Computed values

According to GGA-PBE, YTi2AlN4 (P-42m) (remark: doubtful: it includes the strain energy of another functional's geometry) has an Y3AlN4–Ti3AlN4 mixing energy (P-43m endmembers as reference) of 62.33 meV per atom.